DFT results

tetragonal manganese disilicide(100) surface in #123 by r²SCAN => electron work function 4.17 eV
orthorhombic Y$_{3}$PdSi$_{2}$ in #62 by r²SCAN => formation energy from the elements -0.90 eV per atom
monoclinic Mg$_{2}$Ni$_{3}$O$_{8}$ in #12, substitutional Cr impurity at the Ni site by the study of a defect (r²SCAN, against HSE06's band edges) => E$_{f}$(defect) at E$_{F}$ = (E$_{V}$ + E$_{C}$)/2 for the most favorable chemical potentials 0.91 eV
HfZrTi2As2 in I4mm by r²SCAN => rigidity modulus 78 GPa, elastic modulus 198 GPa
kesterite-type copper zinc germanium selenide by the study of doping limits (r²SCAN, against HSE06's band edges) => n-type doping limit below the conduction band minimum 0.41 eV, p-type pinning energy relative to the VBM 0.12 eV
beta-germanium nitride in #176 by r²SCANh => volume 12.2 Å³ per atom
Heusler Ni$_{2}$TiIn by PBEsol => computed VBM–CBM gap 0.00 eV
orthorhombic NaCuMg$_{28}$Al$_{2}$O$_{32}$ in #65 by r²SCANh => computed VBM–CBM gap 2.78 eV
monoclinic Y$_{8}$As$_{4}$S$_{3}$(001) surface in #12 by r²SCAN => surface energy per unit area 0.73 J/m2
La8Ge5Se in I-4 by r²SCAN => compression modulus 54 GPa
tetragonal Fe$_{11}$Ir$_{5}$(211) surface in #123 by r²SCAN => surface energy per unit area 2.70 J/m2
orthorhombic Ti$_{3}$Nb$_{2}$B$_{6}$ in #65, O in an interstitial position by r²SCAN => binding energy of an extra oxygen atom to the host lattice 1.57 eV, relaxation volume of one O interstitial 8.8 Å^3, M$_{tot}$(host cell + one O atom) − M$_{tot}$(host cell) 0.00 μB